First-principles data

clean 2×1 two-atomic-layer Ge film on Si(001), reaction Si2H6(g) → Si2H5* + H* (dissociative adsorption) at the two atoms of one dimer (bare Ge and bare Ge), 2.36 nm² supercell
functional: r2SCAN+rVV10
ΔZPE‡ (transition state minus adsorbed state): -0.04 eV
change in the transition-state energy on including ZPE, versus separated reactants: -0.03 eV
ZPE contribution to the adsorption energy of the precursor state before reaction: 0.01 eV
ΔZPE of reaction (separated reactants → product): 0.01 eV

α-cristobalite SiO2(101) with 4.9 single silanols per nm², reaction O-H* + SiMe3(OMe) + NH3 → O-SiMe3* + MeOH + NH3 (first ligand exchange), 1.63 nm² cell
functional: r2SCAN+rVV10
remark: the saddle covers only a later part of the step
ΔZPE‡ (transition state minus adsorbed state): -0.05 eV
change in the transition-state energy on including ZPE, versus separated reactants: 0.06 eV

H-covered Si(001)-2×1 with unrebonded SB steps, reaction GeH2(g) + H* → GeH3* (insertion in a surface bond) at a surface Si atom at a step's edge, 4.73 nm² supercell
functional: r2SCAN+rVV10
ΔZPE‡ (transition state minus adsorbed state): -0.01 eV
change in the transition-state energy on including ZPE, versus separated reactants: 0.07 eV
ZPE contribution to the adsorption energy of the precursor state before reaction: 0.08 eV
ΔZPE of reaction (separated reactants → product): 0.15 eV

non-crystalline AlF₃, ligand transfer F* + Al(CH3)3 → CH3* + AlF(CH3)2, which hands CH3 to a top Al atom (originally bonded to 5 F), 1.39 nm² supercell
functional: r2SCAN+rVV10
remark: one site of one small amorphous model
zero-point energy correction to the activation barrier, relative to the adsorbed state: -0.03 eV
difference in zero-point vibrational energy between the transition state and the separated reactants: 0.06 eV
zero-point energy contribution to the adsorption energy prior to reaction: 0.09 eV
ΔE_ZPE for the reaction, from isolated reactants to isolated products: 0.01 eV

H-passivated Ge(100)-(2×1), each dimer atom bonded to one H, reaction Ge-H* + BCl3 → Ge-BCl2* + HCl (ligand exchange on a hydrogen-ended surface), 1.28 nm² supercell
functional: r2SCAN+rVV10
ΔZPE‡ (transition state minus adsorbed state): -0.07 eV
change in the transition-state energy on including ZPE, versus separated reactants: -0.06 eV
ZPE contribution to the adsorption energy of the precursor state before reaction: 0.01 eV
change in zero-point energy from the separated reactants to the separated products: -0.04 eV

clean (0001) surface of Ru, reaction MoO2Cl2 → MoOCl2* + O* (dissociative adsorption), 1.01 nm² supercell
functional: r2SCAN+rVV10
remark: the saddle covers only a later part of the step; the saddle may be that of another motion
ΔZPE‡ (transition state minus adsorbed state): -0.01 eV
change in the transition-state energy on including ZPE, versus separated reactants: -0.01 eV

H-covered Si(001)-2×1, strained by +3.0% in its plane, reaction C (second layer) + Si (top layer) → C (top layer) + Si (second layer) (direct exchange between the top two layers; the two bonded atoms swap places directly, with no adatom or vacancy to help), 2.51 nm² cell
functional: r2SCAN+rVV10
remark: a structure isn't fully relaxed; its electronic state is in doubt
ΔZPE‡: -0.04 eV

hydrogen-terminated GaN(0001) surface, reaction H* + H* → H2(g) (recombinative desorption) at two neighbouring top atoms (B-H and Ga-H), H adatoms at 0.75 per surface atom, 1.05 nm² cell
functional: r2SCAN+rVV10
ΔZPE‡: -0.12 eV
ZPE contribution to the reaction energy, taken to the separated products: -0.20 eV